When the pre-reaction complex of the gas-phase protolysis TaI5 + (CH3)2NNH2 → Ta(CH3N(CH3)NH)I4 + HI (calculated as a singlet) is calculated with ωB97M-V//ωB97X-D3(BJ) (remark: not checked against measurements), the H(298 K) − ΣH(free reactants, 298 K) is -107.9 kJ mol⁻¹. We ran PBE0-D3(BJ)//ωB97X-D3(BJ) on the reactant complex (RC) for the insertion reaction AlH(CH3)2 + SiHCl → Al(SiH2Cl)(CH3)2 in the gas phase (calculated as a singlet) (remark: not checked against measurements) and found that its H(298 K) − ΣH(free reactants, 298 K) is -122.3 kJ mol⁻¹.